K3(HF)2(HSO4)(SO4) [C2]
functional: r2SCAN
band-gap shift per unit pressure: 181 meV/GPa
calculated bandgap volume deformation potential αV: -4.26 eV
calculated dE_g^dir/d ln V: -4.43 eV
modulus of hydrostatic compression: 23.5 GPa